Computed values

Crystal & Case & Functional & Remark & Formation energy from 0.75 MgO (rock salt) + 0.25 ZnO (wurtzite) [meV per formula unit] \\
\hline
a (111) superlattice of rock-salt MgO and ZnO & 3 and 1 cation planes in turn, stress-free & DFT (PBEsol) & not checked against measurements & 53.4 \\